RbLi2SbBr6 in R-3, +1.6% biaxial strain in the (0001) plane, other dimensions held by MS2 -> calculated E$_g$ 3.11 eV
IrCuZn4 in P4/mmm by OFR2 -> electronic density of states near the Fermi level (within about 0.2 eV) 0.320 states/eV per atom
orthorhombic barium orthogermanate in Fddd, on the lattice of Ba2SiO4 by r2SCANh -> calculated lowest direct band-gap energy E$_{dir}$ 5.426 eV
hexagonal SnVTe$_4$ in P$\bar{6}$m2 by rVV10 -> formation energy per atom -0.05 eV atom⁻¹
cubic MgTiIrGa in F$\bar{4}$3m by GGA-PBEsol (remark: without LO-TO splitting) -> highest Γ-point phonon frequency 341 cm^-1
rhombohedral MnFe$_2$Co in R$\bar{3}$m by r²SCAN (remark: without LO-TO splitting) -> highest Γ-point phonon frequency 290 cm^-1
rhombohedral NiGeF$_6$ in R$\bar{3}$ by r²SCAN (remark: without LO-TO splitting) -> highest Γ-point phonon frequency 659 cm^-1
Al4P3As in P-4m2, +1% biaxial strain in the (001) plane by GGA-PBEsol -> average volume per atom 21.2 Å3/atom
tetragonal HfPd$_2$ in I4/mmm by r²SCAN -> formation energy per atom -0.82 eV atom⁻¹
monoclinic K$_2$AuCuS$_2$ in C2/m by WC (remark: doubtful: it includes the strain energy of another functional's geometry) -> formation energy per atom -0.71 eV atom⁻¹
monoclinic CuAgGa$_2$Br$_8$ in C2, at 1.5 GPa by HSE -> calculated E$_g$ 3.46 eV
CdHfAs2 in R-3m by GGA-PBEsol -> formation energy per atom -0.39 eV atom⁻¹
tetragonal ordered Hg$_{0.6}$Zn$_{0.4}$Te in I$\bar{4}$m2, +1.2% uniaxial strain along [001] by BEEF-vdW -> average volume per atom 35.0 Å3/atom
monoclinic zinc tungstate in C2/c by rVV10 -> lowest zone-center optical phonon frequency (negative if imaginary) 63.16 cm^-1
orthorhombic ordered In$_{0.5}$Al$_{0.5}$BP$_2$ in Pmm2 by GGA-PBEsol (remark: without LO-TO splitting) -> highest Γ-point phonon frequency 652 cm^-1
tetragonal titanium disulfide in P4$_2$/mnm by SCAN -> electronic density of states near the Fermi level (within about 0.2 eV) 0.072 states/eV per atom